La3LuO4Cl4 (I4mm) by r²SCAN (remark: doubtful: it includes the strain energy of another functional's geometry) -> energy of mixing ΔE<sub>mix</sub> (reference states: LaOCl and LuOCl, both in space group P4/nmm) 14.31 meV per atom